Calculated properties

an extra Br atom in amorphous TiSi, in one cell, at the most stable site, with nearby atoms Ti 2.53, Ti 2.56, Ti 2.56, Ti 2.62, Ti 2.70, Ti 2.71, Ti 3.23 Å away
functional: r²SCAN
remark: a most stable site has a host atom moved to another place, and a lower one may have been missed; a learned potential made the glass
lowest of the three Br vibrational frequencies with host atoms fixed: 154 cm^-1
partial-Hessian vibrational frequency (only the Br atom displaced, middle of three modes): 170 cm^-1
highest of the three Br vibrational frequencies with host atoms fixed: 218 cm^-1